{"compound": "Pt2Se3TaTe3", "space_group": "P3m1", "method": "r2SCAN+rVV10", "density of states within about 0.2 eV of the Fermi level [states/eV per atom]": 0.425}
{"compound": "Au2InSc3", "space_group": "P4/mmm", "method": "GGA-PBEsol", "density of states within about 0.2 eV of the Fermi level [states/eV per atom]": 0.778, "shear modulus (Hill average) [GPa]": 36.69, "Young's modulus (Hill average) [GPa]": 97.83, "elastic constant C11 [GPa]": 132.3, "elastic constant C12 [GPa]": 78.65, "elastic constant C13 [GPa]": 86.98}
{"compound": "Sb2SeY3", "space_group": "Immm", "method": "SG4", "density of states within about 0.2 eV of the Fermi level [states/eV per atom]": 0.294}
{"compound": "Au4Ge", "space_group": "I4/m", "method": "GGA-PBEsol", "density of states within about 0.2 eV of the Fermi level [states/eV per atom]": 0.316, "shear modulus (Hill average) [GPa]": 21.67, "Young's modulus (Hill average) [GPa]": 61.98, "elastic constant C11 [GPa]": 170.5, "elastic constant C12 [GPa]": 134.0, "elastic constant C13 [GPa]": 140.1}
{"compound": "AlB2-type BaGa2", "space_group": "P6/mmm", "method": "WC", "density of states within about 0.2 eV of the Fermi level [states/eV per atom]": 0.666, "mean Fermi velocity [10⁵ m/s]": 2.979}
{"compound": "ZrFeCo4", "space_group": "F-43m", "system": "-2.4% biaxial strain in the (001) plane", "method": "HSE", "density of states within about 0.2 eV of the Fermi level [states/eV per atom]": 0.468, "spin polarisation near the Fermi level [%]": -18.97, "largest spin moment on one atom [μB]": 3.282}
{"compound": "1T-Se2V", "system": "at 1 gigapascals", "method": "rVV10", "density of states within about 0.2 eV of the Fermi level [states/eV per atom]": 0.541, "mean Fermi velocity [10⁵ m/s]": 2.994, "spin polarisation near the Fermi level [%]": 2.73, "largest spin moment on one atom [μB]": 0.784}
{"compound": "Al4Cu3La2Mg", "space_group": "P-4m2", "system": "ε_biax = -1.2% in the (100) plane", "method": "r²SCAN", "density of states within about 0.2 eV of the Fermi level [states/eV per atom]": 0.613, "energy relative to the unstrained cell [meV/atom]": 2.406, "mean in-plane stress, positive in tension [GPa]": -1.718}
{"compound": "NbTe4W", "space_group": "Cm", "method": "DFT-LDA", "density of states within about 0.2 eV of the Fermi level [states/eV per atom]": 0.546}
{"compound": "NiTa4", "space_group": "Fmmm", "method": "SOGGA", "density of states within about 0.2 eV of the Fermi level [states/eV per atom]": 1.110}
{"compound": "BaPd2Sb2Sc", "space_group": "P-3m1", "method": "vdW-DF-cx", "density of states within about 0.2 eV of the Fermi level [states/eV per atom]": 0.418}
{"compound": "rock-salt HgSe", "system": "initial structure: rock salt", "method": "GGA-PBEsol", "density of states within about 0.2 eV of the Fermi level [states/eV per atom]": 0.515, "mean Fermi velocity [10⁵ m/s]": 6.871}
{"compound": "NbPt3", "space_group": "Pm-3m", "system": "[001] axis strained uniaxially by -0.75%", "method": "r²SCAN", "density of states within about 0.2 eV of the Fermi level [states/eV per atom]": 1.286, "mean Fermi velocity [10⁵ m/s]": 2.617, "energy relative to the unstrained cell [meV/atom]": 0.507, "uniaxial stress, positive in tension [GPa]": -1.449}
{"compound": "Mg2HfBiO6", "space_group": "R3", "system": "-2.4% biaxial strain in the (0001) plane", "method": "rSCAN", "density of states within about 0.2 eV of the Fermi level [states/eV per atom]": 0.480}
{"compound": "GeSiC", "space_group": "Ima2", "method": "r²SCAN", "density of states within about 0.2 eV of the Fermi level [states/eV per atom]": 0.348}
{"compound": "Ni2Si6Ti", "space_group": "P-3m1", "system": "ε_biax = -3% in the (0001) plane", "method": "r2SCAN+rVV10", "density of states within about 0.2 eV of the Fermi level [states/eV per atom]": 0.339}